First-principles data

| Compound | Symmetry | System | Method | Remark | Result |
|---|---|---|---|---|---|
| LaZn5P | P4/mmm | - | PBEsol | - | ΔHf 0.03 eV/atom |
| CuAu-ordered GaAlAs2 | P-4m2 | - | revM06 | - | calculated lowest direct bandgap 3.353 eV |
| BiGeTe3 | R-3, no. 148 | - | r2SCAN | - | calculated Eg 0.65 eV |
| Se4Tl2Zn | I-42m, no. 121 | - | PBEsol | - | elastic modulus C44 22.93 GPa; polycrystalline Poisson's ratio ν (Hill average) 0.282; polycrystalline longitudinal sound velocity 2.744 km/s; vt (polycrystal) 1.512 km/s; Debye temperature from elastic constants 166.0 K |
| Mg3Zn3S2Te4 | P3m1 | - | PBEsol | - | cell volume per atom 27.1 Å³ per atom |
| Ag2SiTe4Zn | I-4, no. 82 | - | r²SCAN+D4 | doubtful: it includes the strain energy of another functional's geometry | ΔHf -0.21 eV/atom |
| Ta5W | Cmmm | - | r2SCAN | - | cell parameter a 4.635 Å; cell length b 13.99 Å; unit-cell edge length c 3.265 Å; crystallographic density Dx 17.08 g/cm3; average distance from each atom to its closest neighbor 2.810 Å; average distance from Ta to its 8 nearest neighbors 2.847 Å |
| S6Sn2Te | P-31m, no. 162 | - | AFQMC | - | cohesive energy per atom 3.298 eV/atom |
| Te2Se | R3m | -2% biaxial strain in the (0001) plane | rev-vdW-DF2 | - | cell volume per atom 30.1 Å³ per atom |
| Cu2GaFeTe4 | I-4 | - | PBEsol | - | ΔHf -0.07 eV/atom |
| IrSi3Y | I4mm, no. 107 | - | PBEsol | - | cell parameter a 4.155 Å; unit-cell edge length c 9.738 Å; crystallographic density Dx 7.219 g/cm3; average distance from each atom to its closest neighbor 2.475 Å |
| ordered Si0.375Ge0.625 | P-43m, no. 215 | - | r2SCAN | - | crystallographic density Dx 4.285 g/cm3; average distance from each atom to its closest neighbor 2.410 Å; cell parameter a 5.576 Å; average distance from Ge to its 4 nearest neighbors 2.420 Å; average distance from Si to its 4 nearest neighbors 2.406 Å |
| As2B3InP2 | Amm2, no. 38 | - | MACE-MPA-0 (machine-learned potential) | without LO-TO splitting | highest phonon wavenumber at q = 0 (without LO–TO splitting) 574 cm^-1 |
| O3PbSn | Cmcm, no. 63 | - | SevenNet-0 (machine-learned potential) | - | minimum optical phonon frequency ω_min at the Γ point (imaginary modes negative) 45.78 cm^-1 |
| SrAg2Te2 | I4/mmm | - | PBEsol | without LO-TO splitting | highest phonon wavenumber at q = 0 (without LO–TO splitting) 133 cm^-1 |
| AlNSc2Ti | P4/mmm, no. 123 | - | MACE-MPA-0 (machine-learned potential) | - | Voigt–Reuss–Hill shear modulus 86.12 GPa; Young's modulus E in the Hill approximation 206.9 GPa; elastic modulus C11 207.7 GPa; elastic modulus C12 60.22 GPa; elastic modulus C13 71.99 GPa; elastic modulus C33 216.5 GPa |
| CrTa4W | P4/mmm, no. 123 | - | r2SCAN | - | minimum optical phonon frequency ω_min at the Γ point (imaginary modes negative) 29.92 cm^-1 |
| La2H2Te2SeS | Pm | - | r2SCAN | - | cell volume per atom 27.2 Å³ per atom |
| Ag3NbSe2Te2 | Cmm2 | - | r2SCAN | - | cell parameter a 8.676 Å; cell length b 9.181 Å; unit-cell edge length c 6.302 Å; crystallographic density Dx 5.489 g/cm3; average distance from each atom to its closest neighbor 2.591 Å |
| Cd3ZnSe4 | R3m | at 3 GPa | HSE06 | - | cell parameter a 4.184 Å; unit-cell edge length c 41.36 Å; crystallographic density Dx 5.709 g/cm3; average distance from each atom to its closest neighbor 2.544 Å; shortest Se–X distance (X in the first shell) 2.429 Å; longest Se bond length in the first coordination shell 2.612 Å |
| AgLa3O6 | P2/m, no. 10 | - | DD-PBE0+SOC | - | calculated Eg 2.70 eV |
| Ag2CuPt3 | P-3m1, no. 164 | - | MACE-MPA-0 (machine-learned potential) | - | ΔHf -0.08 eV/atom |
| YNi3Ga2 | Cmmm | - | LDA | - | calculated Eg 0.00 eV |
| Mg2SnGeP4 | I-4 | - | revPBE0 | - | calculated lowest direct bandgap 2.990 eV |